Task: estimate the PBEsol ΔSCF on HSE06 geometries result for a Ga atom (bonded to 3 O at 1.80 to 1.94 Å and 1 N at 1.85 Å; bonded to the added N; 0.7 Å into the amorphous InGaZnO4 from the interface) at an O vacancy with 2 N in place of 2 O beside it (charge +2; 0.8 Å into the amorphous InGaZnO4 from the interface) in a stack of non-crystalline Al2O3 layer over a non-crystalline InGaZnO4 underlayer (remark: atoms' shifts narrowly missed their lab check; one small model of the interface; includes a wider rearrangement of the stack).
Answer: change in the same atom's Ga 2p binding energy on introducing the defect 0.67 eV, initial-state part of the defect-induced Ga 2p BE shift (same atom, with vs. without the defect) 0.93 eV and final-state term of ΔE_B(Ga 2p) relative to the same atom in the defect-free model -0.26 eV

Task: estimate the r2SCAN ΔSCF result for the nearest metal to an H on metal at an O vacancy holding one H (charge +1) in amorphous InGaZnO4 generated with a cooling rate of 3 K/ps (remark: not checked against measurements; a learned potential made the glass; without the cell's charged background, about 0.2 eV higher per unit of positive charge; some sites include a lasting rearrangement of the glass).
Answer: mean Ga 2p core-level binding-energy shift over 10 Ga sites (relative to the Ga mean in the defect-free film) 0.22 eV, minimum Ga 2p core-level binding-energy shift over 10 Ga sites (relative to the Ga mean in the defect-free film) -0.07 eV and highest gallium 2p binding-energy shift among the 10 sites occupied by gallium, with that element's mean in the defect-free film taken as zero 0.62 eV

Q: What does LAK ΔSCF on r2SCAN geometries give for a Ga atom (neighbours O at 1.87, 1.88, 1.91, 1.92 and 2.03 Å; nearest metal Ga at 2.81 Å) in Ga-Zn-O in the amorphous phase (Ga:Zn at. ratio 5:1) (quenched sample no. 4, free of defects) (remark: not checked against measurements; a learned potential made the glass)?
A: The Ga 2p XPS binding energy shift vs. the mean over Ga atoms in the defect-free film is -0.26 eV.

Q: What does LAK ΔSCF on r2SCAN geometries give for a Ga atom (neighbours O at 1.85, 1.87, 1.90 and 1.90 Å; nearest metal Ga at 3.08 Å) in a-InGaZnO (In:Ga:Zn = 1:4:1) (quenched sample no. 5, free of defects) (remark: not checked against measurements; a learned potential made the glass)?
A: The Ga 2p XPS binding energy shift vs. the mean over Ga atoms in the defect-free film is 0.29 eV.

Task: estimate the HSE06 ΔSCF on r2SCAN geometries result for a Ga atom (with a share of the trapped electrons; neighbours O at 1.91, 1.94 and 1.95 Å; nearest metal In at 2.72 Å; 3.99 Å from the defect) at an O vacancy holding one H (charge -1; as H on metal; the missing O was bonded to 2 In and 1 Ga; nearest metals Ga at 1.9 Å, In at 2.1 Å, In at 2.3 Å, In at 3.2 Å and Ga at 3.3 Å) in In-Ga-O in the amorphous phase (In:Ga at. ratio 2:1) (remark: not checked against measurements; a learned potential made the glass; metals trap two of the electrons, and in HSE06 such forms are almost never as stable as charge +1; without the cell's charged background, about 0.2 eV higher per unit of positive charge).
Answer: Ga 2p XPS binding energy shift vs. the mean over Ga atoms in the defect-free film -0.38 eV

Task: estimate the r2SCAN ΔSCF result for a Ga atom (with a share of the trapped electrons; neighbours O at 1.84, 1.88 and 1.91 Å; nearest metal In at 2.86 Å; 1.61 Å from the defect) at an O vacancy with one H 2.7 Å away (charge -1; as H on metal; the missing O was bonded to 3 In; the metals nearest to the vacant site are Ga at 1.6 Å, In at 2.1 Å, In at 2.1 Å, In at 2.2 Å and In at 3.9 Å) in amorphous In-Ga-Zn oxide (In:Ga:Zn = 10:1:1) (remark: not checked against measurements; a learned potential made the glass; it may ionize in a larger cell; metals trap two of the electrons, and in HSE06 such forms are almost never as stable as charge +1; without the cell's charged background, about 0.2 eV higher per unit of positive charge).
Answer: Ga 2p XPS binding energy shift vs. the mean over Ga atoms in the defect-free film -0.38 eV

Q: What does HSE06 ΔSCF on r2SCAN geometries give for a Ga atom (neighbours O at 1.87, 1.88, 1.90, 1.91 and 2.15 Å; nearest metal Zn at 3.02 Å) in amorphous In-Ga-Zn oxide (In:Ga:Zn = 3:2:1) (defect-free, quenched sample 6) (remark: not checked against measurements; a learned potential made the glass)?
A: The Ga 2p XPS binding energy shift vs. the mean over Ga atoms in the defect-free film is -0.12 eV.

Task: estimate the HSE06 ΔSCF on r2SCAN geometries result for Ga on Zr's site next to Ta on Zr's site in monoclinic ZrO2 in P21/c (charge 0, atom: Ga with 6 O at 1.92 to 2.22 Å, part of the defect) (remark: such values missed their lab check, which had only other elements).
Answer: Ga 2p binding energy minus that of gallium substituting for zirconium in charge state -1 0.15 eV

Task: estimate the HSE06 ΔSCF on r2SCAN geometries result for a Ga atom (with a share of the trapped electrons; neighbours O at 1.92, 1.92 and 2.07 Å; nearest metal Zn at 2.36 Å; 3.43 Å from the defect) at interstitial H (charge -1; as a hydroxyl; nearest metals Ga at 2.4 Å, Zn at 2.5 Å, Zn at 2.5 Å, Ga at 2.8 Å and Ga at 3.0 Å) in Ga-Zn-O in the amorphous phase (Ga:Zn at. ratio 1:1) (remark: not checked against measurements; a learned potential made the glass; metals trap two of the electrons; without the cell's charged background, about 0.2 eV higher per unit of positive charge).
Answer: Ga 2p XPS binding energy shift vs. the mean over Ga atoms in the defect-free film -0.69 eV

Task: estimate the LAK ΔSCF on r2SCAN geometries result for a Ga atom (with a share of the trapped electrons; neighbours O at 1.86, 1.87 and 2.05 Å; nearest metal Zn at 2.40 Å; 2.12 Å from the defect) at an O vacancy with one H 2.5 Å away (charge -1; as H on metal; the missing O was bonded to 2 Ga and 2 Zn; the metals nearest to the vacant site are Zn at 1.6 Å, Ga at 2.1 Å, Ga at 2.2 Å, Zn at 2.4 Å and Ga at 3.6 Å) in amorphous Ga-Zn oxide (Ga:Zn = 2:1) (remark: not checked against measurements; a learned potential made the glass; metals trap two of the electrons; without the cell's charged background, about 0.2 eV higher per unit of positive charge).
Answer: Ga 2p XPS binding energy shift vs. the mean over Ga atoms in the defect-free film -0.97 eV

Q: What does r2SCAN ΔSCF on HSE06 geometries give for a Ga atom (bonded to 3 N at 1.94 to 1.97 Å and 1 S at 2.27 Å; bonded to the added S; 1.5 Å into the Al0.25Ga0.75N from the interface at the N face (000-1) of Al0.25Ga0.75N) at an N dangling bond (backed by three Ga) with S in place of the N (charge 0; 0.5 Å into the Al0.25Ga0.75N from the interface at the N face (000-1) of Al0.25Ga0.75N) in a stack of Al2O3 on Al0.25Ga0.75N(0001) (remark: atoms' shifts narrowly missed their lab check; one small model of the interface; the glass has partly ordered)?
A: The Ga 2p core-level shift (CLS) from the mean binding energy inside the Al0.25Ga0.75N in the absence of the defect is 0.30 eV.

Task: estimate the LAK ΔSCF on r2SCAN geometries result for a Ga atom (neighbours O at 1.82, 1.84 and 1.86 Å; H at 1.60 Å; nearest metal Zn at 2.99 Å; 1.6 Å from the defect) at an O vacancy with one H 2.2 Å away (charge -1; as H on metal; the missing O was bonded to 3 Ga; the metals nearest to the vacant site are Ga at 1.6 Å, Ga at 1.6 Å, Ga at 2.5 Å, Ga at 3.2 Å and Ga at 3.3 Å) in a-InGaZnO (In:Ga:Zn = 1:3:2) (remark: not checked against measurements; a learned potential made the glass; metals trap two of the electrons, and in HSE06 such forms are almost never as stable as charge +1; without the cell's charged background, about 0.2 eV higher per unit of positive charge).
Answer: Ga 2p XPS binding energy shift vs. the mean over Ga atoms in the defect-free film -0.33 eV

Q: What does r2SCAN ΔSCF give for the complex formed by O replacing C and Ga replacing Si in 4H-carborundum (4H polytype, charge +1, on the Si site with 4 C at 1.89 to 1.90 Å and the C site with 4 Si at 1.88 to 1.90 Å, atom: Ga with 3 C at 1.94 Å and 1 O at 2.30 Å, part of the defect) (remark: such values missed their lab check, which had only other elements)?
A: The Ga 2p binding energy minus that of gallium substituting for silicon in charge state -1 is 1.73 eV, the initial-state contribution to the Ga 2p core-level shift relative to substitutional Ga on the Si site in charge state -1 is 1.62 eV and the final-state contribution to the Ga 2p core-level shift relative to Ga on the Si site in charge state -1 is 0.11 eV.

Q: What does LAK ΔSCF on r2SCAN geometries give for a Ga atom (neighbours O at 1.75, 1.78 and 1.83 Å; nearest metal Ga at 3.16 Å; 2.06 Å from the defect) at an O vacancy (charge +2; the missing O was bonded to 2 In and 1 Ga; nearest metals In at 1.7 Å, Ga at 2.1 Å, In at 2.5 Å, Ga at 2.8 Å and Zn at 3.0 Å) in amorphous In-Ga-Zn oxide (In:Ga:Zn = 2:3:1) (remark: not checked against measurements; a learned potential made the glass; includes a lasting rearrangement of the glass; without the cell's charged background, about 0.2 eV higher per unit of positive charge)?
A: The Ga 2p XPS binding energy shift vs. the mean over Ga atoms in the defect-free film is 0.99 eV.

Task: estimate the r2SCAN ΔSCF result for Se replacing O in monoclinic gallium sesquioxide (charge +2, on the O site with 3 Ga at 1.84 to 1.94 Å, atom: Ga with 3 O at 1.80 to 1.84 Å and 1 Se at 2.35 Å, 2.4 Å from the defect) (remark: such values missed their lab check, which had only other elements).
Answer: gallium 2p core-electron binding energy minus its value at the same site in the defect-free lattice 0.97 eV, Ga 2p core-level shift with respect to the site-averaged pristine bulk value 1.01 eV, Ga 2p initial-state CLS vs. the equivalent site in defect-free bulk 1.26 eV and final-state term of the Ga 2p CLS (referenced to the equivalent site in the defect-free bulk) -0.29 eV

Q: What does r2SCAN ΔSCF give for the complex formed by B replacing Ga and antisite As on the Ga sublattice in zinc-blende gallium monoarsenide in #216 (charge +2, atom: Ga with 4 As at 2.43 to 2.50 Å, 3.9 Å from the defect) (remark: such values missed their lab check, which had only other elements; one k-point can split like atoms by about 0.3 eV)?
A: The Ga 2p core-level binding energy shift from the defect-free crystal is 0.51 eV, the initial-state term of ΔE_B(Ga 2p) (defective minus perfect crystal) is 0.53 eV and the final-state term of the Ga 2p CLS (referenced to the defect-free bulk) is -0.02 eV.

Q: What does r2SCAN ΔSCF give for a Ga atom (neighbours O at 1.82, 1.91, 1.94 and 2.03 Å; H at 1.62 Å; nearest metal Ga at 2.99 Å; 1.62 Å from the defect) at interstitial H (charge -1; as H on metal; nearest metals Ga at 1.6 Å, In at 2.0 Å, Ga at 2.7 Å, In at 2.7 Å and Ga at 3.3 Å) in amorphous In-Ga oxide (In:Ga = 1:1) (remark: not checked against measurements; a learned potential made the glass; usually not the lowest form at this charge; without the cell's charged background, about 0.2 eV higher per unit of positive charge)?
A: The Ga 2p XPS binding energy shift vs. the mean over Ga atoms in the defect-free film is -0.34 eV.

Task: estimate the r2SCAN ΔSCF result for the nearest metal to an H on metal at an O vacancy holding one H (charge +1) in In-Ga-O in the amorphous phase (In:Ga at. ratio 1:5) (remark: not checked against measurements; a learned potential made the glass; without the cell's charged background, about 0.2 eV higher per unit of positive charge; some sites aren't minima in HSE06; some sites include a lasting rearrangement of the glass).
Answer: mean Ga 2p core-level binding-energy shift over 24 Ga sites (relative to the Ga mean in the defect-free film) 0.09 eV, minimum Ga 2p core-level binding-energy shift over 24 Ga sites (relative to the Ga mean in the defect-free film) -0.47 eV, highest gallium 2p binding-energy shift among the 24 sites occupied by gallium, with that element's mean in the defect-free film taken as zero 0.80 eV, Ga 2p core-level shift (CLS) from the mean Ga 2p binding energy of the defect-free film, averaged over the 16 sites with 3 O and 1 H nearest neighbours 0.09 eV and Ga 2p core-level shift (CLS) from the mean Ga 2p binding energy of the defect-free film, averaged over the 8 sites with 4 O and 1 H nearest neighbours 0.10 eV

Task: estimate the HSE06 ΔSCF on r2SCAN geometries result for a Ga atom (with a share of the trapped electrons; neighbours O at 1.84, 1.92 and 1.98 Å; nearest metal In at 2.86 Å; 1.84 Å from the defect) at an O vacancy holding one H (charge -1; as H on metal; the missing O was bonded to 2 In, 1 Ga and 1 Zn; nearest metals Ga at 1.8 Å, In at 2.1 Å, In at 2.2 Å, Zn at 2.2 Å and In at 3.5 Å) in a-InGaZnO (In:Ga:Zn = 5:1:3) (remark: not checked against measurements; a learned potential made the glass; it may ionize in a larger cell; metals trap two of the electrons, and in HSE06 such forms are almost never as stable as charge +1; without the cell's charged background, about 0.2 eV higher per unit of positive charge).
Answer: Ga 2p XPS binding energy shift vs. the mean over Ga atoms in the defect-free film -0.54 eV

Task: estimate the HSE06 ΔSCF result for a Ga atom (bonded to 3 N at 1.86 to 1.87 Å; 2.4 Å from the defect's centre; 3.4 Å into the Al0.25Ga0.75N from the interface at the N face (000-1) of GaN) at an N vacancy (charge +3; 4.1 Å into the Al0.25Ga0.75N from the interface at the N face (000-1) of GaN) in a stack of Al0.25Ga0.75N coherently grown on (0001)-oriented GaN (remark: atoms' shifts narrowly missed their lab check; one small model of the interface; the alloy is an ordered stand-in; includes this model's interface dipole).
Answer: Ga 2p core-level shift (CLS) from the mean binding energy inside the GaN in the absence of the defect 2.03 eV

Q: What does r2SCAN ΔSCF give for a Ga atom (with a share of the trapped electrons; neighbours O at 1.85, 1.90 and 1.96 Å; nearest metal In at 2.70 Å; 1.51 Å from the defect) at an O vacancy (charge 0; the missing O was bonded to 1 In and 2 Ga; nearest metals Ga at 1.5 Å, In at 1.9 Å, Ga at 2.4 Å, In at 3.2 Å and Ga at 3.6 Å) in In-Ga-O in the amorphous phase (In:Ga at. ratio 1:2) (remark: not checked against measurements; a learned potential made the glass)?
A: The Ga 2p XPS binding energy shift vs. the mean over Ga atoms in the defect-free film is -0.40 eV.

Task: estimate the r2SCAN ΔSCF result for a Ga atom (neighbours O at 1.84, 1.86, 1.97 and 2.06 Å; H at 1.66 Å; nearest metal In at 3.20 Å; 1.66 Å from the defect) at an O vacancy with one H 3.9 Å away (charge -1; as H on metal; the missing O was bonded to 1 In, 2 Ga and 1 Zn; the metals nearest to the vacant site are Ga at 1.8 Å, In at 2.0 Å, In at 2.2 Å, Zn at 2.5 Å and In at 3.2 Å) in a-InGaZnO (In:Ga:Zn = 1:2:1) (remark: not checked against measurements; a learned potential made the glass; the structure isn't a minimum in HSE06; metals trap two of the electrons, and in HSE06 such forms are almost never as stable as charge +1; without the cell's charged background, about 0.2 eV higher per unit of positive charge).
Answer: Ga 2p XPS binding energy shift vs. the mean over Ga atoms in the defect-free film -0.37 eV

Task: estimate the HSE06 ΔSCF result for a Ga atom (bonded to 3 As at 2.46 to 2.51 Å and 1 Ga at 2.49 Å; bonded to the added Ga; 6.5 Å into the Al0.25Ga0.75As from the interface) at Ga on As's site (charge -1; spin moment 1 μB; 4.9 Å into the Al0.25Ga0.75As from the interface) in a stack of Al0.25Ga0.75As coherently grown on (001)-oriented GaAs (remark: atoms' shifts narrowly missed their lab check; one small model of the interface; the alloy is an ordered stand-in; the mean of any spin-split line; not converged with the cell's size).
Answer: change in the same atom's Ga 2p binding energy on introducing the defect -0.83 eV

Task: estimate the HSE06 ΔSCF on r2SCAN geometries result for a Ga atom (neighbours O at 1.84, 1.86, 1.87 and 1.89 Å; nearest metal In at 2.96 Å) in amorphous In-Ga-Zn oxide (In:Ga:Zn = 2:1:2) (defect-free, quenched sample 5) (remark: not checked against measurements; a learned potential made the glass).
Answer: Ga 2p XPS binding energy shift vs. the mean over Ga atoms in the defect-free film -0.02 eV